First-principles data

Compound, Symmetry, Case, Theory, Remark, Isotropic ²⁹Si hyperfine coupling a [MHz], Axial ²⁹Si hyperfine coupling b (A∥ = a + 2b) [MHz]
4H-SiC, P63mc, "Cl on C's site next to Ti on Si's site, 4H polytype, charge +2, spin 1/2, on the quasi-cubic site of C and the quasi-cubic site of Si, about Cs symmetry, nucleus: Si with 3 C at 1.82 to 1.83 Å and 1 Cl at 2.28 Å, 3.9 Å from the atom with the most spin, mean of 2 alike", DFT-HSE06, the isotropic part lacks core polarization, -7.11, -0.89
diamond cubic silicon, Fd-3m, "gold–germanium complex (Au_Si–Ge_Si), charge 0, spin 3/2, about C3v symmetry, nucleus: Si with 4 Si at 2.34 to 2.36 Å, 3.87 Å from the atom with the most spin, mean of 6 alike", r²SCAN on HSE06 geometries, the ground state is unsure; the isotropic part lacks core polarization, -5.28, -1.28